Computed values

Mo3IrPt2 (#10) | HSE06 | density of states within about 0.4 eV of the Fermi level: 0.421 states/eV per atom
SrTiPd6 (#123) | r²SCAN+SOC | density of states within about 0.4 eV of the Fermi level: 0.548 states/eV per atom
TiAu2 (I4/mmm) | MS0 | density of states within about 0.4 eV of the Fermi level: 0.461 states/eV per atom | spin polarisation near the Fermi level: 44.60 % | largest spin moment on one atom: 0.371 μB
Sc3ZrO6 (#11), neutral Sc vacancy defect (Vac_Sc) (site 1 of 3), 40-atom cell | TM | density of states within about 0.4 eV of the Fermi level: 0.059 states/eV per atom
Mg10LaPd2 (#2) | HSE06 | density of states within about 0.4 eV of the Fermi level: 0.433 states/eV per atom
CaRhCu4 (#216) | r²SCAN+D3(BJ)-ATM | density of states within about 0.4 eV of the Fermi level: 0.376 states/eV per atom
Sr2BiF2 (#139), neutral Bi vacancy defect (Vac_Bi), 25-atom cell | r²SCAN+D4+SOC | density of states within about 0.4 eV of the Fermi level: 0.198 states/eV per atom
Ba6Sr2Mg (#8) | AM05 | density of states within about 0.4 eV of the Fermi level: 1.117 states/eV per atom
In7Sn3 (#186) | BEEF-vdW | density of states within about 0.4 eV of the Fermi level: 0.520 states/eV per atom
Co7Si (Fm-3m), Al substituting for Si, 1 in 4 | HSE06 | density of states within about 0.4 eV of the Fermi level: 0.270 states/eV per atom | spin polarisation near the Fermi level: -9.02 % | net spin moment of the cell: 44.79 μB | largest spin moment on one atom: 1.724 μB
Y3Sb2Se (#164), I on the Se site (I_Se), 1 in 4 | r²SCAN+SOC | density of states within about 0.4 eV of the Fermi level: 0.352 states/eV per atom
NbRuCu4 (#216) | HSE06 | density of states within about 0.4 eV of the Fermi level: 0.451 states/eV per atom | shear modulus (Hill average): 46.75 GPa | Young's modulus (Hill average): 130.0 GPa | elastic constant C11: 328.1 GPa | elastic constant C12: 132.0 GPa | elastic constant C44: 27.04 GPa
MgTiPtPd (#216), neutral Pt vacancy defect (Vac_Pt), 32-atom cell | HSE03 | density of states within about 0.4 eV of the Fermi level: 0.568 states/eV per atom
Rh2Pt (#164), neutral Pt vacancy defect (Vac_Pt), 27-atom cell | r²SCAN+rVV10 | density of states within about 0.4 eV of the Fermi level: 1.409 states/eV per atom
Y2PdGa7 (P4mm), neutral H interstitial, 30-atom cell | HSEsol | density of states within about 0.4 eV of the Fermi level: 0.230 states/eV per atom
Sc6ZrSe8 (I4/mmm), neutral Se vacancy (6-fold site), 30-atom cell | PBEsol | density of states within about 0.4 eV of the Fermi level: 0.542 states/eV per atom